DFT results

When a (100)-oriented Y2ZrP3 surface [I4/mmm] (7.7 Å film) is calculated with r2SCAN, the density of states within about 0.2 eV of the Fermi level is 0.307 states/eV per atom.
When a (100)-oriented ordered GeS0.5Te0.5 surface [P21/m] (5.8 Å film) is calculated with PBEsol (remark: doubtful: the cell's symmetry or starting geometry may have kept it from a lower structure), the electron affinity is 3.43 eV.
When the (100) surface of Sc4GeO8 [C2/m] (15.1 Å film) is calculated with HSEsol, the electron affinity is 4.42 eV.
When the (101) surface of HfAgGe2 [P4/nmm] (7.1 Å film) is calculated with SevenNet-l3i5 (machine-learned potential), the surface energy is 1.22 J/m2.
We ran PBEsol+DMFT on a (11-20)-oriented PdNiCu2 surface [R-3m] (3.9 Å film) and found that its calculated band gap is 0.00 eV.
When BiSnO2Br [Fmm2] is calculated with HSE06, the density is 7.346 g/cm³, the mean distance to the nearest neighbour is 2.482 Å, the lattice constant a is 5.544 Å, the lattice constant b is 16.65 Å, the lattice constant c is 12.92 Å and the mean distance from Bi to its 4 nearest neighbours is 2.271 Å.
We ran optPBE-vdW on Nb at the vanadium position (next to 8 Pd and 4 V) in V3Pd5 [Cmmm] (1 in 12) and found that its density of states within about 0.4 eV of the Fermi level is 1.133 states/eV per atom.
When Pd at the Pt position in TaMoRu3Pt3 [P-6m2] (1 in 9) is calculated with PBEsol, the density of states within about 0.4 eV of the Fermi level is 0.624 states/eV per atom.